First-principles data

HfSSe in C2/m, no. 12, at a pressure of 1.5 GPa
functional: B1WC
theoretical minimum direct band gap: 1.445 eV

SnPbSrO$_4$ in Cmcm, no. 63
functional: DD-RSH-CAM
theoretical minimum direct band gap: 4.744 eV